DFT results

Compound & Space group & Case & Theory & Remark & Result \\
\hline
boron arsenide & F-43m & constant hydrostatic P = −2 GPa, (111)[11-2] shear, other σ_ij relaxed, stress and strain referenced to the state under P alone & RPBE & - & true shear stress (at 1.4% shear strain) 1.50 GPa; true shear stress (at 3.5% shear strain) 3.65 GPa; true shear stress (at 7% shear strain) 6.95 GPa; true shear stress (at 10.5% shear strain) 9.86 GPa; true shear stress (at 14% shear strain) 12.2 GPa; true shear stress (at 17.5% shear strain) 14.0 GPa \\
beryllium & P63/mmc & under (10-10)[-12-10] shear, all other stress components relaxed & PBEsol & - & true shear stress (at 1.4% shear strain) 1.98 GPa; true shear stress (at 3.5% shear strain) 4.86 GPa; true shear stress (at 7% shear strain) 9.12 GPa; true shear stress (at 10.5% shear strain) 12.3 GPa; true shear stress (at 12.2% shear strain) 13.4 GPa; true shear stress (at 14% shear strain) 14.0 GPa \\
ruthenium & P63/mmc & under (0001)[2-1-10] shear, all other stress components relaxed & PBEsol & - & true shear stress (at 1.4% shear strain) 2.88 GPa; true shear stress (at 3.5% shear strain) 7.10 GPa; true shear stress (at 7% shear strain) 13.5 GPa \\
titanium dioxide & P42/mnm & rutile-type structure, shear on (110) along [001], other stresses relaxed & PBEsol & past the first instability in r2SCAN & true shear stress (at 24.5% shear strain) 21.5 GPa; true shear stress (at 26.2% shear strain) 20.9 GPa; true shear stress (at 28% shear strain) 19.9 GPa \\